Calculations on Al10MgO16 [R3m] with r2SCAN yield a lattice constant a of 5.657 Å and a lattice constant c of 27.09 Å.
With r2SCAN, we obtain for Hf5C4N [Immm] a lattice constant a of 3.270 Å, a lattice constant b of 4.612 Å, a lattice constant c of 16.35 Å, a density of 12.86 g/cm³, a mean distance to the nearest neighbour of 2.289 Å and a shortest distance between two atoms of 2.271 Å.
With PBEsol, we obtain for Co3Fe5B8 [Pmm2] a lattice constant a of 2.817 Å, a lattice constant b of 2.992 Å and a lattice constant c of 14.53 Å.
With r2SCAN, we obtain for TiZr2C3 [I4/mmm] a lattice constant a of 3.262 Å and a lattice constant c of 13.76 Å.
In the lab, PuZn2 (Fd-3m) shows a = 7.76 Å (Cu2Mg type, Pu-rich) and a density of 10.54 g/cm³ (Cu2Mg type, from X-ray cell). With PBEsol, we obtain for PuZn2 [Fd-3m] a lattice constant a of 7.530 Å, a density of 11.66 g/cm³, a mean distance to the nearest neighbour of 2.816 Å and a mean distance from Zn to its 6 nearest neighbours of 2.662 Å.
Calculations on a Ni_Pt center in PdPtMg2 [Cmmm] (on 1 of 8 sublattice sites) with r2SCAN yield a lattice constant a of 6.038 Å, a lattice constant b of 6.812 Å, a lattice constant c of 3.003 Å, a mean distance from the doped site to its 12 nearest neighbours of 2.800 Å and a change in volume per atom of -0.580 %.
Calculations on Zn3Mg2S5 [I-4m2] with HSE06 yield a lattice constant a of 3.899 Å, a lattice constant c of 27.67 Å, a density of 3.198 g/cm³, a mean distance to the nearest neighbour of 2.376 Å and a shortest distance between two atoms of 2.360 Å.
With r2SCAN, we obtain for an Al_In center (site 1 of 3) in In2Pt3 [P63/mmc] (on 1 of 16 sublattice sites) a lattice constant a of 5.607 Å, a lattice constant c of 13.75 Å, a mean distance from the doped site to its 6 nearest neighbours of 2.607 Å and a change in volume per atom of -0.782 %.
With r2SCAN, we obtain for In substituting for Sn in Sr2ZrSnO6 [P21/c] (1 in 4) a lattice constant a of 5.772 Å, a lattice constant b of 5.799 Å, a lattice constant c of 10.01 Å, a mean distance from the doped site to its 6 nearest neighbours of 2.131 Å and a change in volume per atom of 0.836 %.
Calculations on SrO3 [Aea2] with HSE06 yield a lattice constant a of 6.076 Å, a lattice constant b of 6.412 Å, a lattice constant c of 5.951 Å, a density of 3.885 g/cm³, a mean distance to the nearest neighbour of 1.709 Å and a mean distance from Sr to its 12 nearest neighbours of 2.813 Å.
Calculations on Li2SeI6 [R-3] with HSE06+D3 yield a lattice constant a of 7.149 Å, a lattice constant c of 20.54 Å, a density of 4.683 g/cm³, a mean distance to the nearest neighbour of 2.824 Å and a mean spacing of the layers of 6.845 Å.
With r2SCAN, we obtain for Zr2HfB6 [P-31m] a lattice constant a of 5.469 Å and a lattice constant c of 3.526 Å.